First-principles data

| formula | symmetry | system | method | remark | top optical phonon [cm-1] |
|---|---|---|---|---|---|
| Hf₂MoRu | P4/mmm, no. 123 | - | LDA | without LO-TO splitting | 216 |
| ordered ZnS₀.₆Te₀.₄ | C2, no. 5 | uniaxially strained by +1.5% along [010] | PET-OMat-S (machine-learned potential) | without LO-TO splitting | 288 |
| AuPS₂ | Cm, no. 8 | uniaxially strained by +1.6% along [001] | PET-OMAD-S+D3(BJ) (machine-learned potential) | without LO-TO splitting | 624 |
| Y₂ScInN₄ | P4/mmm, no. 123 | - | vdW-DF3-opt1 | without LO-TO splitting | 493 |
| TiMoIr3Co3 | P-4m2 | - | SevenNet-0 (machine-learned potential) | without LO-TO splitting | 235 |
| NiSn | P6₃/mmc, no. 194 | - | HISS | without LO-TO splitting | 274 |
| ZrNi₂Si₂ | I4/mmm, no. 139 | biaxially strained by -0.75% in the (110) plane | PBEsol | without LO-TO splitting | 510 |
| LaAg₂Al₂ | I4/mmm, no. 139 | uniaxially strained by +2% along [110] | r²SCAN | without LO-TO splitting | 337 |